First-principles data

[OFR2] Ca4Co4B3C (I4mm) (remark: doubtful: it includes the strain energy of another functional's geometry): CaCoC–CaCoB mixing energy (P4/nmm endmembers as reference) = 2.512 meV per atom